alpha-quartz BeF2 in P3121 by r²SCAN0 -> computed electronic band gap 11.90 eV
Hf3Zr4Sn in Pmm2 by PBE -> formation energy -0.11 eV per atom
tetragonal TiZrPb2O6 in P4mm, uniaxial [110] strain of -0.5% by PBEsol -> volume 13.5 Å3/atom
FeCoB2 in Pmn21 by MS2 -> magnetic moment 0.26 μB per atom
monoclinic BiAg2S3 in P21/c by PBEsol -> mean radius of the first coordination shell around the silver site 2.403 angstrom
hexagonal Hf2P in P-62m by RPBE -> volume 18.4 Å3/atom
trigonal MoSiC2 in P3m1 by PET-MAD-S 1.6 (machine-learned potential) -> bulk modulus 214 GPa
hexagonal Na3Sb, ε_biax = +1.6% in the (0001) plane, all other strains zero by PBE (remark: without LO-TO splitting) -> highest Γ-point phonon frequency 198 cm^-1